Zn₃Ba₃Si₂ [Cmcm, No. 63] | r2SCAN | distance between the nearest zinc and silicon atoms: 2.50 Å | distance between the nearest barium and zinc atoms: 3.28 Å | distance between the nearest barium and silicon atoms: 3.39 Å
MnBiSr₃O₆ [P2₁/c, No. 14] | r2SCAN+U | energy separation to the next valence band of the same spin: 0.00 eV
CdNa₃K₃Br₈ [R3̄m, No. 166] | r2SCAN+rVV10 | volume: 31.3 Å³/atom
AlGa₃IrCa [Pmma, No. 51] | r2SCAN | interband part of Im ε(ω) at a photon energy of 0.5 eV: 31 | interband part of Im ε(ω) at a photon energy of 0.75 eV: 18 | interband part of Im ε(ω) at a photon energy of 1 eV: 17 | interband part of Im ε(ω) at a photon energy of 1.25 eV: 13 | interband part of Im ε(ω) at a photon energy of 1.5 eV: 17 | interband part of Im ε(ω) at a photon energy of 2 eV: 29